First-principles data

Q: What does HSE06 on r2SCAN geometries give for an H atom (neighbours Ga at 1.68 Å (which has 4 O), In at 2.05 Å (5 O); nearest O at 2.49 and 2.50 Å) at an O vacancy holding two H (charge +1; as two H on metals; the missing O was bonded to 2 In, 1 Ga and 1 Zn; nearest metals Ga at 2.1 Å, In at 2.2 Å, Zn at 2.3 Å, In at 2.5 Å and Zn at 3.2 Å) in amorphous InGaZnO<sub>4</sub> (remark: a learned potential made the glass; the structure isn't a minimum in HSE06; this form is never the stable one in HSE06)?
A: The isotropic ¹H hyperfine coupling is 4.6 MHz, the principal ¹H hyperfine value (smallest in size) is 2.9 MHz, the principal ¹H hyperfine value (middle in size) is 3.2 MHz and the principal ¹H hyperfine value (largest in size) is 7.6 MHz.

Q: What does RPBE-D3//r2SCAN+rVV10 give for SiH<sub>3</sub>(NiPr<sub>2</sub>) on α-cristobalite SiO<sub>2</sub>(101) with 4.9 single silanols per nm² (molecular adsorption, coverage 0.61 nm⁻²) (remark: the same calculation in r2SCAN+rVV10 missed its lab check)?
A: The adsorption energy (negative if bound) is -0.72 eV.

Q: What does RPBE on r2SCAN+rVV10 geometries give for single Bi atom on free-standing graphene with a six-atom vacancy (one ring removed) whose 6 edge atoms are substituted by N (remark: the same calculation in r2SCAN+rVV10 missed its lab check)?
A: The binding energy (at its deepest site, against the free atom, positive if bound) is 3.39 eV and the energy relative to an adatom on the pristine sheet (at its deepest site) is -3.50 eV.

Q: What does transition-state theory on r2SCAN+rVV10 give for the etch step (*Si)(*SiH)2Si(OH) + H2O(g) → (*SiH)2Si(OH)2 + *SiH (H2O breaking the Si-Si back bond) on Si(110), with one H on each top Si atom (1.25 nm² cell) (remark: this method missed its lab check on barriers)?
A: The log10 of the rate of crossing the barrier in s⁻¹ (from the gas at 1 Torr, per free site, 25 °C) is -16.3, the log10 of the rate of crossing the barrier in s⁻¹ (from the gas at 1 Torr, per free site, 250 °C) is -8.2, the log10 of the rate of crossing the barrier in s⁻¹ (from the gas at 1 Torr, per free site, 600 °C) is -3.7, the log10 of the rate constant of crossing the barrier in s⁻¹ (from the adsorbed state, 25 °C) is -12.4, the log10 of the rate constant of crossing the barrier in s⁻¹ (from the adsorbed state, 250 °C) is -1.9 and the log10 of the rate constant of crossing the barrier in s⁻¹ (from the adsorbed state, 600 °C) is 3.6.

Q: What does PBEsol ΔSCF on r2SCAN+rVV10 geometries give for an O atom (bonded to N, and to Hf of the surface) of intact adsorbed N2O on surface-hydroxylated m-HfO<sub>2</sub>(-111) (2.3 OH_t and 2.3 OH_br per nm²) (at a coverage of 0.76/nm²) (remark: not checked against measurements; less sure, as electrons probably drifted into a level that the hole pulls down)?
A: The core-level O 1s binding-energy shift (relative to O bonded to N in gaseous N2O) is -1.17 eV.

Task: estimate the HISS result for O_i in a-In-Ga-Zn-O (In:Ga:Zn = 1:1:2) (at a site where it rests at charge 0 as a peroxide ion, with O bonded to Zn at 1.98 Å, In at 2.30 Å, In at 2.33 Å, and O bonded to Zn at 2.05 Å, Zn at 2.30 Å) (remark: a learned potential made the glass; not checked against measurements, and a related check on crystals missed; a single hole may be bound too weakly; one site in one model).
Answer: effective correlation energy U -1.03 eV

Task: estimate the r2SCAN+rVV10 result for one Pb atom on free-standing pristine monolayer InSe (where it lands) (remark: this method missed its lab check).
Answer: distance from the sheet's mid-plane 4.48 Å

Task: estimate the DD-r2SCAN result for an oxygen vacancy (V<sub>O</sub>) in monoclinic Ga<sub>2</sub>O<sub>3</sub> (O site with Ga coordination number 3 and average bond distance 1.91 Å, supercell moment 0 μB for charge +2, 1 μB for charge +1, metastable atomic arrangement for charge +2) (remark: one charge is never the lowest (negative U); one vibration describes it poorly; the host also self-traps holes; such barriers missed their lab check, and real ones can be far lower).
Answer: classical capture barrier from the configuration-coordinate curves (hole capture at charge +1) 0.96 eV

Q: What does RPBE//r2SCAN+rVV10 give for the reaction Ta(NMe2)5 → Ta(NMe2)4* + NMe2* (Ta(NMe2)5 = pentakis(dimethylamido)tantalum) on pristine W(110) (1.13 nm² surface unit cell) (remark: r2SCAN+rVV10 missed its lab check on barriers)?
A: The transition-state energy (relative to the separated reactants) is 1.65 eV.

Q: What does HSE06 (relaxed in HSE06) + transition-state theory with r2SCAN prefactors give for an O vacancy holding two H in amorphous In-Ga oxide (In:Ga = 1:1) (mean over sites) (remark: a learned potential made the glass; not checked against measurements)?
A: The log10 of the lowest-barrier hop's rate per second (charge 0, from two H on metals to one H on metal and a hydroxyl, at 100 °C) is -3.6, the log10 of the lowest-barrier hop's rate per second (charge 0, from two H on metals to one H on metal and a hydroxyl, at 250 °C) is 1.2 and the log10 of the lowest-barrier hop's rate per second (charge 0, from two H on metals to one H on metal and a hydroxyl, at 400 °C) is 3.9.

Q: What does transition-state theory on rev-vdW-DF2//r2SCAN+rVV10 give for RuO4 adsorbed on a full inhibitor layer of butylamine (bound by BuNH2 → C4H10N* + ½ H2; 2.5 per nm²) on pristine Ru(0001) (A = 1.57 nm², P = 10 Pa) (remark: not checked against measurements; with estimated vibrations)?
A: The log10 of the equilibrium fractional coverage by the intact molecule, ignoring reactions (250 °C) is 0.0.

Task: estimate the r2SCAN molecular dynamics result for one impact of a neutral 25 eV He atom on single-layer MoS<sub>2</sub> nanosheet (incidence ⊥ surface, two top-layer S atoms 1.44 and 1.89 Å off the incident axis, slab T = 0 K, depth from the top host atom (+ below, − above)) (remark: one trajectory, not a mean).
Answer: gain in potential energy (at 0.4 fs) 0.04 eV, gain in potential energy (at 2.3 fs) 0.27 eV, gain in potential energy (at 4.1 fs) 1.26 eV, gain in potential energy (at 6.1 fs) 3.48 eV, gain in potential energy (at 7.3 fs) 5.01 eV and gain in potential energy (at 8.2 fs) 5.84 eV

Task: estimate the r2SCAN+rVV10 result for In-doped wurtzite AlN with In on 33.3% of cation sites (no applied stress, one SQS realization with cell contents Al<sub>32</sub>In<sub>16</sub>N<sub>48</sub>, uniformly poled (one domain)) (remark: not checked against measurements).
Answer: piezoelectric constant e33 1.31 C/m², piezoelectric constant e31 -0.60 C/m², piezoelectric constant e15 -0.39 C/m² and piezoelectric constant e31,f of a clamped film -1.01 C/m²

Task: estimate the one-shot HSE06 on r2SCAN+rVV10 orbitals and geometries result for an unsupported 8-cation-layer (101) slab cleaved from ferroelectric o-ZrO<sub>2</sub> (Pca21) (polar axis along c, 1 H<sub>2</sub>O adsorbed on each surface per 37 Å² cell) (remark: not checked against measurements).
Answer: energy of the crystal that it was cut from relative to the bulk monoclinic (P21/c) phase 62.4 meV per cation

Q: What does r²SCAN give for an In atom (bonded to 5 O and 1 H; to 6 O without the defect; 2.00 Å from the defect) at an O vacancy holding two H (charge +2; as one H on metal and a hydroxyl; the missing O was bonded to 4 In; nearest metals In at 1.9 Å, In at 2.2 Å, In at 2.3 Å, In at 2.5 Å and In at 3.7 Å) in amorphous In2O3 (remark: such values missed their lab check, which had only other elements; a learned potential made the glass)?
A: The quadrupole coupling C_Q of ¹¹⁵In is 216 MHz and the field-gradient asymmetry η is 0.48.

Task: estimate the r2SCAN+rVV10 result for antipolar orthorhombic HfO<sub>2</sub> (Pbca) with 12.5% of the cations replaced by Al and 6.25% of the anions by F (fully relaxed Hf<sub>28</sub>Al<sub>4</sub>O<sub>60</sub>F<sub>4</sub> supercell, one special quasi-random structure).
Answer: mean Bader charge of Al 2.59 e, mean Bader charge of Hf 2.73 e, mean Bader charge of O -1.40 e and mean Bader charge of F -0.81 e

Task: estimate the rev-vdW-DF2 result for the reaction cyclo[C(CH2)CCHCHCH]* → cyclo[C(CH)CCHCHCH]* + H* on Si-terminated PtSi(011) (axes b < a < c) (remark: not checked against measurements).
Answer: reaction energy (each species adsorbed separately) -0.11 eV

Q: What does ωB97M-V/C-PCM//B3LYP-D4 with no outer waters give for the formation of [Ni(H<sub>2</sub>PO<sub>4</sub>)(H<sub>2</sub>O)<sub>5</sub>]⁺ from [Ni(H<sub>2</sub>O)<sub>6</sub>]²⁺ and H<sub>2</sub>PO<sub>4</sub>⁻ with release of H<sub>2</sub>O in aqueous solution (ligand, in any protonation state: phosphate) (remark: the same calculation in ωB97M-V/SMD missed its lab check)?
A: The log10 of the binding constant at 25 °C is 10.4.

Task: estimate the binary-encounter-Bethe (BEB) theory on Hartree-Fock orbitals with an ωB97M-V threshold result for gaseous WO2S (name: dioxosulfidotungsten) (remark: not checked against measurements; Hartree-Fock's electronic state may differ from DFT's).
Answer: peak total electron-impact ionization cross section 10.2 Å² and electron energy at the peak of the ionization cross section 78 eV

Task: estimate the ωB97X-D3(BJ) result for gaseous GeCl2(OtBu) (name: (tert-butoxo)dichlorogermanium).
Answer: highest Hirshfeld spin population on one Cl atom 0.14 and Hirshfeld spin population on the tert-butoxo ligand 0.15

Q: What does rev-vdW-DF2 give for the reaction Al(N(CH3)2)2* + ScBr3* → Al(N(CH3)2)2Br* + ScBr2* on Al/Sc-terminated Al3Sc(111) (remark: this method puts whole depositions too far uphill)?
A: The reaction energy (each species adsorbed separately) is 0.70 eV.

Q: What does HSE06 give for an O vacancy near the interface of monoclinic HfO<sub>2</sub>(001) on amorphous SiO<sub>2</sub> (a-SiO<sub>2</sub> side, 4.8 Å from interface 1, site with 2 Si nearest neighbors) (remark: one site in one model; a metastable level; this method missed its lab check)?
A: The transition level above valence band of amorphous SiO2 (+1/0) is 1.70 eV and the transition level below conduction band of amorphous SiO2 (+1/0) is 5.77 eV.

Task: estimate the rev-vdW-DF2 result for an ordered monolayer of the amine C8H19N (R-NH2 → RNH2*, R = octyl) on uncoated TiN(100) substrate (coverage 3.74 molecules nm⁻², 1 per surface cell) (remark: not checked against measurements).
Answer: reaction energy per molecule (from the uncoated surface and the gas, negative if favourable) -1.42 eV, reaction energy per area (from the uncoated surface and the gas, negative if favourable) -5.3 eV/nm² and work function of the uncoated surface 3.20 eV

Task: estimate the r²SCAN result for a free-standing 1.97 nm diameter [110] nanowire of cubic NiSi<sub>2</sub> [Fm-3m] (89 atoms per unit cell, composition Ni<sub>30</sub>Si<sub>59</sub>, T = 300 K, transport along the wire axis) (remark: not checked against measurements; the k-mesh may miscount a channel).
Answer: ballistic conductance 21.1 G₀, ballistic conductance per cross-sectional area 0.537 ×10¹⁵ S/m², ratio to the bulk's ballistic conductance per area 0.974 and ratio to the bulk's conductivity (at the same constant relaxation time) 0.823

Q: What does LAK give for tetragonal HfSiSe [P4/nmm] (r2SCAN-optimized geometry)?
A: The product ρλ of resistivity and mean free path (constant mean free path, along a) is 22.4 ×10⁻¹⁶ Ω m², the product ρλ of resistivity and mean free path (constant mean free path, along c) is 160 ×10⁻¹⁶ Ω m² and the product ρλ of resistivity and mean free path (constant mean free path, from the conductivity's mean over directions) is 31.4 ×10⁻¹⁶ Ω m².

Task: estimate the DLPNO-CCSD(T)/CBS//B3LYP-D4 plus ωB97M-V/SMD solvation result for the hydrolysis of the Si–H bond of SiF<sub>3</sub>-H in water (associative route in pure H₂O, 3 explicit waters in addition to the reactants) (remark: this method missed its lab check; the change with temperature is unreliable).
Answer: log10 of the Eyring rate per bond in s⁻¹ (80 °C, in pure water) 0.6 and log10 of the Eyring rate per bond in s⁻¹ (160 °C, in pure water) 1.4

Q: What does ωB97M-V//ωB97X-D3(BJ) give for the reaction NClBr(g) + e⁻ → NBr⁺(g) + Cl⁻(g) + e⁻ (remark: not checked against measurements)?
A: The thermochemical threshold energy at 0 K is 8.97 eV.

Q: What does binary-encounter-Bethe (BEB) theory on Hartree-Fock orbitals with an ωB97M-V threshold give for gaseous SiF3(NHtBu) (name: (tert-butylamino)trifluorosilane) (remark: not checked against measurements)?
A: The total electron-impact ionization cross section at 70 eV is 16.1 Å², the total electron-impact ionization cross section at 100 eV is 16.4 Å², the total electron-impact ionization cross section at 200 eV is 13.9 Å², the total electron-impact ionization cross section at 500 eV is 8.59 Å² and the total electron-impact ionization cross section at 1000 eV is 5.32 Å².

Q: What does r²SCAN give for Hf<sub>0.5</sub>Zr<sub>0.5</sub>O<sub>2</sub> (T phase, P42/nmc symmetry) (Hf<sub>16</sub>Zr<sub>16</sub>O<sub>64</sub> SQS supercell, one configuration, matched to the polar phase's (111) plane at 0% biaxial strain, own lowest-energy orientation) (remark: the same calculation in r2SCAN+rVV10 missed its lab check)?
A: The energy relative to the polar Pca21 film is 56.8 meV per formula unit.

Task: estimate the r2SCAN + spin-orbit coupling result for cubic LiPdAl<sub>2</sub> [Fm-3m] (r2SCAN-optimized geometry).
Answer: product ρλ of resistivity and mean free path (constant mean free path) 10.9 ×10⁻¹⁶ Ω m²

Q: What does r2SCAN+rVV10 give for polar orthorhombic (Pca21) Hf0.5Zr0.5O2 with Y on 6.25% of the cation sites, compensating vacancies on 1.56% of the O sites and uncompensated vacancies on 3.12% of the O sites (stress-free, one quasi-random Hf15Zr15Y2O61 cell) (remark: not checked against measurements)?
A: The lattice constant a is 5.260 Å, the lattice constant b is 5.053 Å and the lattice constant c is 5.077 Å.

Q: What does rev-vdW-DF2 give for the band of the symmetric N-H stretch of NH2 bonded to Si (3 modes per cell) on amorphous Si<sub>3</sub>N<sub>4</sub> slab bearing 4.3 NH<sub>2</sub> and 4.3 NH per square nanometer of surface (1.2 nm² supercell) (remark: such values missed their lab check in r2SCAN+rVV10; one small patch, and a learned potential made the glass)?
A: The harmonic wavenumber (intensity-weighted mean) is 3380 cm-1.